Calculated properties

According to r2SCAN on HSE06 geometries, hafnium-site tungsten paired with zirconium-site lanthanum in ordered Hf0.5Zr0.5O2 (space group Pc) (polar orthorhombic phase, Hf and Zr in alternate (001) planes, charge -2, spin 3/2, about C1 symmetry, nucleus: La with 8 O at 2.21 to 2.83 Å, part of the defect, 3.65 Å from the atom with the most spin) (remark: hardly checked against measurements for such a metal; the isotropic part lacks core polarization) has an isotropic HFCC for lanthanum-139 of -0.46 MHz and a b(¹³⁹La) (A∥ = a_iso + 2b) of -0.25 MHz.

At the DD-PBE0 on HSE06 geometries level, oxygen-site nitrogen paired with zirconium-site lanthanum in monoclinic zirconium(IV) oxide (charge +1, spin 1/2, on the O site with 3 Zr at a mean 2.09 Å, about C1 symmetry, nucleus: La with 6 O at 2.24 to 2.44 Å and 1 N at 2.94 Å, part of the defect, 2.94 Å from the atom with the most spin) (remark: the isotropic part lacks core polarization) shows an isotropic HFCC for lanthanum-139 of -1.63 MHz and a b(¹³⁹La) (A∥ = a_iso + 2b) of 1.12 MHz.

At the PBEsol on HSE06 geometries level, N on O's site next to N on O's site in hexagonal La2O3 (space group P-3m1) (charge +3, spin 1/2, on the O site with 4 La at a mean 2.39 Å and the O site with 4 La at a mean 2.39 Å, about Ci symmetry, nucleus: La with 6 O at 2.34 to 2.64 Å and 1 N at 2.99 Å, 2.99 Å from the atom with the most spin, mean of 2 alike) (remark: the isotropic part lacks core polarization) shows an isotropic HFCC for lanthanum-139 of -1.68 MHz and a b(¹³⁹La) (A∥ = a_iso + 2b) of -0.20 MHz.

According to HSE06, hafnium-site tantalum paired with hafnium-site lanthanum in monoclinic hafnium(IV) oxide (space group P21/c) (charge +1, spin 1/2, about C1 symmetry, nucleus: La with 7 O at 2.29 to 2.42 Å, part of the defect, 2.35 Å from the atom with the most spin) (remark: the isotropic part lacks core polarization) has an isotropic HFCC for lanthanum-139 of 123 MHz and a b(¹³⁹La) (A∥ = a_iso + 2b) of 39.2 MHz.

At the PBEsol on HSE06 geometries level, aluminum-site magnesium paired with aluminum-site lanthanum in α-aluminum(III) oxide (charge 0, spin 1/2, about C1 symmetry, nucleus: La with 10 O at 2.14 to 3.01 Å, part of the defect, 4.1 Å from the atom with the most spin) (remark: the isotropic part lacks core polarization) shows an isotropic HFCC for lanthanum-139 of 3.10 MHz and a b(¹³⁹La) (A∥ = a_iso + 2b) of 73.3 MHz.